With r2SCAN meta-GGA, we obtain for ScSi (scandium monosilicide) in No. 62 an ω_p of 3.71 eV, an rms band velocity at the Fermi level of 4.60 ×10⁵ m/s, a resistivity–mean free path product (ρλ) of 16.8 ×10⁻¹⁶ Ω m², a smallest principal plasma frequency of 2.31 eV, a highest plasma frequency ω_p in any direction of 5.33 eV and a ρλ along the most favorable axis of 8.29 ×10⁻¹⁶ Ω m².
With r2SCAN meta-GGA, we obtain for Zn2IrLa8 in No. 12 an ω_p of 2.25 eV, an rms band velocity at the Fermi level of 2.72 ×10⁵ m/s, a resistivity–mean free path product (ρλ) of 28.4 ×10⁻¹⁶ Ω m², a smallest principal plasma frequency of 1.91 eV, a highest plasma frequency ω_p in any direction of 2.60 eV and a ρλ along the most favorable axis of 21.6 ×10⁻¹⁶ Ω m².